Compound  Symmetry  Method  Remark  Energy of formation [eV/atom]
Ti7TaN4  P3m1  DFT (LDA)  doubtful: it includes the strain energy of another functional's geometry  -1.5
Mo2Re2SSe7  Cm  rev-vdW-DF2  -  -0.5
SrCu2GeS4  I-42m  hybrid DFT (HSE06)  doubtful: it includes the strain energy of another functional's geometry  -0.9
MnAgS2  P63/mmc  MACE-MPA-0 (machine-learned potential)  -  -0.4
Al2CrTi3C2  P3m1  WC  doubtful: it includes the strain energy of another functional's geometry  -0.6
Mg3Cu3Sb4  P-43m  r2SCAN+D3(BJ)  doubtful: it includes the strain energy of another functional's geometry  0.0
TlMn3F7  Imma  PBE+U  -  -2.8
GaIn2SbAs4  I-42m  DFT (LDA)  doubtful: it includes the strain energy of another functional's geometry  0.0
InGeP  P3m1  DFT (r2SCAN)  -  -0.2
YO2  P42/mnm  MACE-MPA-0 (machine-learned potential)  -  -2.7
In4SbAs3Sn4S4  R3m  DFT (r2SCAN)  -  -0.3
IrCo3TaNb  R3m  MACE-MPA-0 (machine-learned potential)  -  -0.3
C17Fe5NiO16  P-1  r2SCAN+rVV10  doubtful: the cell isn't fully relaxed  -0.7
ZnInLaTe3  Cmcm  hybrid DFT (HSE06)  -  -1.0
MgMoN2  P63/mmc  DFT (PBEsol)  -  -1.1
Cd4Rh2Mn  P4/mmm  BEEF-vdW  -  0.0
HgAgF3  Pm-3m  DFT (LDA)  -  -1.3
MnGaCu2Se4  I-42m  MS-PBEl  doubtful: it includes the strain energy of another functional's geometry  -0.4
AlAg3F8  C222  r2SCAN-L  doubtful: it includes the strain energy of another functional's geometry  -2.0
ZrV2N  P4/nmm  DFT (PBEsol)  -  -1.0
MoNi2Ga  P4/mmm  rMS-RPBEl  doubtful: it includes the strain energy of another functional's geometry  -0.2
Cu4In2SnSb  Pm  DFT (PBEsol)  -  0.0
Sr2CdSb2  Cmc21  DFT (PBEsol)  -  -0.9
In6AsSb5  Pmm2  DFT (PBEsol)  -  -0.1